Calculated properties

Q: What does LDA give for CrPSe4 (C2/m, No. 12)?
A: The net magnetic moment μ is 0.49 μ_B/atom.

Q: What does LAK give for Cu substituting for Ni in CoNi2Si6 (P-3m1) (12.5% Cu)?
A: The DOS near EF (about ±0.4 eV) is 0.197 states/eV per atom.

Task: estimate the HSE06@PBE result for the (11-20) surface of Ca2NBr (R-3m) (7.3 Å film).
Answer: calculated band gap Eg 2.13 eV

Task: estimate the PBE result for a (10-10)-oriented surface of δ′-NbN (10.2 Å film).
Answer: work function φ 3.56 eV
When NbN (phase not stated) is measured, the work function is 3.92 eV.